First-principles data

| Compound | Case | Method | Remark | Result |
|---|---|---|---|---|
| P63/m LaBr3(10-11) with a P4/mmm TiAlN2(001) [rock salt (100)] overlayer | - | r2SCAN+rVV10 | this method failed a lab check: work of separation | separation work 0.58 J m⁻² |
| P213 CoSi(111) on P63/mmc MoTe2(0001) | - | r2SCAN+rVV10 with HSE06 band edges | this method failed a lab check: a barrier's change between two metals on one substrate | E_c − E_F at the interface 0.39 eV; E_F − E_v at the interface 0.82 eV |
| amorphous Ta2O5 on SiGe3 | - | r2SCAN with hybrid band edges | a learned potential made the glass; this method failed its lab check | conduction-band offset ΔE_c (barrier for electrons) 1.338 eV; valence-band offset ΔE_v (barrier for holes) 3.524 eV |
| YAu/GaN(000-1) metal-semiconductor junction | - | r2SCAN with HSE06 band edges | this method failed its lab check | E_c − E_F at the interface 1.00 eV; E_F − E_v at the interface 2.15 eV |
| crystalline Ir3Ta on amorphous HfO2 with 7 O/nm² between them | - | r2SCAN with HSE06 band edges | a learned potential made the glass; doubtful | E_F − E_v at the interface 2.723 eV |
| H as an interstitial at the interface of MoSi2(110) on Si(111) | 1.95×10¹⁴ per cm² | HSE06 hybrid DFT | an idealized interface; the same calculation in r2SCAN failed its lab check | Schottky barrier height for electrons 0.20 eV; Schottky barrier height for holes 0.95 eV |
| CoGa3 on ZnO(0001) | - | r2SCAN meta-GGA | - | γ_int 0.93 J m⁻² |
| Ag3In on AlGaN2(000-1) | - | r2SCAN meta-GGA | - | γ_int 1.76 J m⁻² |
| R-3c Al2O3(0001) on P-4m2 AlInP2(100) [zincblende (110)] | - | r2SCAN+rVV10 with HSE06 band edges | - | valence band discontinuity ΔE_v (positive if higher in Al2O3) -2.15 eV; conduction band discontinuity ΔE_c (positive if higher in Al2O3) 3.86 eV |
| amorphous La0.8Zr0.2O0.97N0.42 on GaN | - | dielectric-dependent PBE0 | a learned potential made the glass | computed forbidden gap width of the dielectric 3.342 eV |
| C2/c Pd5B2(100) on Pa-3 PdAs2(110) | - | r2SCAN+rVV10 | - | separation work 2.35 J m⁻²; d_min (film–substrate) 2.37 Å; ΔΦ (Pd5B2 relative to PdAs2) -0.36 eV |
| substitutional O on the As site at the NiAl(001)/GaAs(001) interface | 1.56×10¹⁴/cm² | r2SCAN meta-GGA | an idealized interface; this method failed its lab check on Si and Ge | bulk-to-interface segregation energy ΔE_seg (GaAs bulk reference) -2.03 eV; Δφ_Bn, doped minus clean interface 0.08 eV |
| P-62m TaN(11-20) with a Pa-3 PdSb2(100) overlayer | - | r2SCAN+rVV10 | - | d_min (film–substrate) 2.10 Å |
| HfN/O-terminated diamond(110) metal-semiconductor junction | - | r2SCAN with HSE06 band edges | this method failed its lab check | E_c − E_F at the interface 4.49 eV; E_F − E_v at the interface 0.81 eV |
| P63/mcm Y5Si3(10-10) on Fm-3m HgPo(110) | - | r2SCAN+rVV10 | - | separation work 2.40 J m⁻²; d_min (film–substrate) 2.87 Å; ΔΦ (Y5Si3 relative to HgPo) -1.25 eV |
| Ru2Si/CdSe(10-10) metal-semiconductor junction | - | r2SCAN meta-GGA | - | γ_int 1.36 J m⁻² |
| 1L-SnSe on an As(0001) electrode | - | r2SCAN+rVV10 with HSE06 band edges | this method failed a lab check: a barrier's change between two contacts, against spectra | E_c − E_F at the interface 1.114 eV; E_F − E_v at the interface 0.431 eV |
| Cmcm Ta3N5(001) on top of Pnma Ca2Ge(011) | - | r2SCAN+rVV10 with HSE06 band edges | - | valence band discontinuity ΔE_v (positive if higher in Ta3N5) -2.28 eV; conduction band discontinuity ΔE_c (positive if higher in Ta3N5) -0.74 eV |
| F-43m BeTe(110) on top of I-42d CuInS2(110), lattice match 3 | - | r2SCAN+rVV10 with HSE06 band edges | this method missed its lab check | valence band discontinuity ΔE_v (positive if higher in BeTe) 0.26 eV; conduction band discontinuity ΔE_c (positive if higher in BeTe) 1.46 eV |
| C2/m Y2Si2O7(010) with an Im-3m W(110) overlayer | - | r2SCAN+rVV10 | - | d_min (film–substrate) 2.17 Å; potential step due to the interface dipole 3.19 eV |
| R-3c Al6Ge5(10-11) on top of Pnnm RuP2(010) | - | r2SCAN+rVV10 with HSE06 band edges | - | valence band discontinuity ΔE_v (positive if higher in Al6Ge5) 0.85 eV; conduction band discontinuity ΔE_c (positive if higher in Al6Ge5) 0.61 eV |
| P4/nmm BaHBr(001) with a Pa-3 RuTe2(100) overlayer | - | r2SCAN+rVV10 | - | separation work 0.55 J m⁻²; d_min (film–substrate) 3.02 Å; potential step due to the interface dipole 0.71 eV |
| P21/c TaON(11-1) on Pa-3 MgSe2(100) | - | r2SCAN+rVV10 with HSE06 band edges | - | valence band discontinuity ΔE_v (positive if higher in TaON) -1.75 eV; conduction band discontinuity ΔE_c (positive if higher in TaON) -1.33 eV |
| amorphous Er0.6Nb0.4O1.9/GaN | - | r2SCAN meta-GGA | a learned potential made the glass | mass density of the insulator 6.762 g cm⁻³; optical dielectric constant of the insulator 4.037 |